First-principles data

| Formula | Symmetry | Case | Theory | Remark | Result |
|---|---|---|---|---|---|
| SiSn | Pmna | (100) surface, 8.3 Å film, hydrogen-capped | HSE06 | - | ionization potential (IP) 4.9 eV |
| Tl$_{5}$BiTe$_{4}$ | C2/m | - | PET-MAD-S 1.6 (machine-learned potential) | - | bulk elastic modulus 21 GPa |
| (100)-oriented HfCoSi surface | I4/mmm | 9.2 Å film | HISS | - | DOS near E$_{F}$ (about ±0.2 eV) 0.368 states/eV per atom |
| Zr$_{2}$CoNiSb$_{2}$ | Fdd2 | Pt$_{\mathrm{Co}}$ center, 1 in 4 | HSE06 | - | DOS near E$_{F}$ (about ±0.4 eV) 0.379 states/eV per atom |
| Ag$_{6}$GaAl | P4/mmm | Mg$_{\mathrm{Ag}}$ center (next to 8 Ag and 4 Ga), 1 in 24 | r2SCAN+D3(BJ) | doubtful | substitutional energy -0.5 eV |
| In$_{3}$Ga$_{3}$Se$_{4}$Te$_{2}$ | Cm | - | LDA | - | CBM effective mass 0.08 m_0 |
| Ba4Ga3Ge | Pmm2 | neutral Ba vacancy (next to 8 Ba, 5 Ga and 2 Ge), 32-atom cell, from the pure elements | PET-MAD-S 1.6 (machine-learned potential) | - | ΔE$_{f}$ 2.1 eV |
| Ca3Bi3As2PSe3 | Cm | - | CAM-B3LYP | - | calculated band gap 3.7 eV |
| Ag$_{2}$HgSiSeTe$_{3}$ | Cm | - | PBEsol | - | E$_{f}$ -0.1 eV per atom |
| MgYPt$_{2}$P$_{2}$ | P6$_{3}$/mmc | Lu$_{\mathrm{Y}}$ center, 1 in 6 | optB88-vdW | - | DOS near E$_{F}$ (about ±0.4 eV) 0.362 states/eV per atom |
| Mn2ZnGa | Fm-3m | (110) surface, 8.3 Å film | r2SCAN+rVV10 | - | DOS near E$_{F}$ (about ±0.2 eV) 0.459 states/eV per atom; maximum site-projected spin moment 4.116 Bohr magnetons |
| Hf$_{4}$SnAsN$_{2}$ | P$\bar{6}$m2 | neutral V$_{\mathrm{Hf}}$ center (site 2 of 2), 32-atom cell, from the pure elements | PET-OMat-S (machine-learned potential) | - | ΔE$_{f}$ 1.8 eV |
| Ba$_{4}$SrCa$_{3}$ | P4/mmm | neutral V$_{\mathrm{Ba}}$ center, 32-atom cell | r²SCAN | - | average outward relaxation of the first-neighbor shell around the defect -0.283 Å; maximum host-atom displacement 0.481 Å |
| (100)-oriented CaAuCuGe$_{2}$ surface | I$\bar{4}$m2 | 8.5 Å film | r²SCAN | doubtful | DOS near E$_{F}$ (about ±0.2 eV) 0.380 states/eV per atom |
| GdMnSi | P4/nmm | As substituting for Si, 1 in 8 | r²SCAN | - | substitutional energy -1.7 eV |
| ikunolite (Bi4S3) | R-3m | neutral Bi interstitial, 28-atom cell | r2SCAN+D3(BJ) | - | DOS near E$_{F}$ (about ±0.4 eV) 0.186 states/eV per atom |
| Rh$_{2}$CoRu$_{5}$Ni$_{4}$ | Cm | - | PBEsol | doubtful: it relaxed to a cell whose proportions differ from the given one's by over 8% | calculated band gap 0.0 eV |
| PtSSe | - | Sb$_{\mathrm{Se}}$ center (site 2 of 3) in a sheet, 1 in 9 | r²SCAN | - | substitutional energy 1.1 eV |
| Sc$_{2}$IrInO$_{8}$ | Cmmm | neutral Li$_{\mathrm{i}}$ center, 24-atom cell, from the pure elements | r2SCAN+rVV10 | - | ΔE$_{f}$ -3.3 eV |
| HfCoGe | P4/nmm | Ga substituting for Ge, 1 in 8 | LDA | - | DOS near E$_{F}$ (about ±0.4 eV) 0.744 states/eV per atom |
| AgMnTiS$_{4}$ | Imma | - | PBEsol | - | DOS near E$_{F}$ (about ±0.4 eV) 0.498 states/eV per atom; maximum site-projected spin moment 3.012 Bohr magnetons |
| MgZn$_{6}$O$_{7}$ | R3m | neutral V$_{\mathrm{Zn}}$ center (site 1 of 6), 42-atom cell, from the pure elements | r²SCAN | - | ΔE$_{f}$ 6.1 eV |
| PbCdHg2Se4 | I-42m | - | PBEsol | - | D$_{calc}$ 6.924 g/cc; nearest-neighbor distance averaged over all atoms 2.686 Å; cell parameter a 6.327 Å; cell length c 12.42 Å; average distance from Cd to its 4 nearest neighbors 2.644 Å; average distance from Hg to its 4 nearest neighbors 2.677 Å |
| Zr4AsSeS4 | Cm | - | r2SCAN+D3(BJ)-ATM | - | DOS near E$_{F}$ (about ±0.4 eV) 0.411 states/eV per atom |
| (110)-oriented MnFe$_{4}$Ni$_{5}$ surface | P4/m | 3.9 Å film | r²SCAN | - | calculated band gap 0.0 eV |
| Rh$_{5}$NiAl$_{4}$ | P4/mmm | - | HSE06 | - | calculated band gap 0.0 eV |
| K2ScRuO6 | Fm-3m, cubic | Lu_Sc center, 1 in every 4 substituted | HSE06 | - | DOS near E$_{F}$ (about ±0.4 eV) 0.324 states/eV per atom |
| (001)-oriented MnAu$_{2}$Ag$_{6}$ surface | C2/m | 12.1 Å film | r²SCAN | - | net magnetic moment μ 0.5 Bohr magnetons per atom |
| VZn$_{5}$Pt$_{3}$ | Imm2 | - | HSE06 | - | net magnetic moment μ 0.3 Bohr magnetons per atom |
| MgRh$_{4}$Ge$_{6}$ | I$\bar{4}$2m | - | optPBE-vdW | - | DOS near E$_{F}$ (about ±0.4 eV) 0.242 states/eV per atom |
| (100)-oriented RuFeIr$_{3}$ surface | C2/m | 9.7 Å film | r²SCAN | doubtful | workfunction 4.9 eV |
| Ga4NAs3 | Amm2 | neutral N vacancy, 32-atom cell | r²SCAN | - | DOS near E$_{F}$ (about ±0.4 eV) 0.125 states/eV per atom |